First-principles data

Within PBEsol+DMFT, MoMnIr2 (P4/mmm) is found to have a calculated band gap of 0.0 eV.